Computed values

rev-vdW-DF2 run on O1-NiO₂, substitutional B impurity at the O site, 1 of 18 replaced finished: net μ_spin per cell = 1 μB, largest single-site spin moment (m_max) = 0.318 μB
SevenNet-l3i5 (machine-learned potential) run on ZrNiSi₂ (#63) finished: minimum optical phonon frequency ω_min at the Γ point (imaginary modes negative) = 91.73 cm^-1
r2SCAN+SOC run on β′-Mg₉Si₅, substitutional In impurity at the Mg site (4-fold site), 1 of 18 replaced (remark: doubtful: it includes the strain energy of another functional's geometry) finished: energy of substitution = 0.88 eV
hybrid DFT (HSE06) run on PbZrO3 (Pbam), Ga substituting for Pb (8-fold site), 1 in 8 finished: computed widest DOS gap near the Fermi level EF = 1.760 eV, computed occupied-unoccupied gap = 1.760 eV, net μ_spin per cell = 1 μB, largest single-site spin moment (m_max) = 0.186 μB